When hexagonal AuAl (P6/mmm, no. 191) is calculated with MACE-MPA-0 (machine-learned potential) (remark: without LO-TO splitting), the highest Γ-point phonon frequency is 313 cm^-1.
We ran MS0 on MgPd2Cu (Fm-3m) and found that its near-Fermi-level density of states (DOS, window half-width ≈ 0.2 eV) is 0.178 states/eV per atom and its average v_F is 9.491 10⁵ m/s.